Computed values

gaseous MoF5(NiPr2), name: (diisopropylamido)pentafluoromolybdenum | ωB97X-D3(BJ) | zero-point energy: 5.711 eV
gaseous NbF5(SMe2)⁺, doublet, in loosely held pieces, cation of: (dimethyl sulfide)pentafluoroniobium | ωB97X-D3(BJ) | zero-point energy: 2.390 eV
gaseous SnF4(C2H4)⁻, doublet, in loosely held pieces, anion of: (ethylene)tetrafluorotin | ωB97X-D3(BJ) | zero-point energy: 1.595 eV
gaseous Ti(OMe)4(AsH3)⁻, doublet, in loosely held pieces, anion of: (arsine)tetramethoxotitanium | ωB97X-D3(BJ) | zero-point energy: 5.114 eV